DFT results

Sr4Mg3, (110) film, about 9 Å thick by r²SCAN => E_vac − E_F 2.71 eV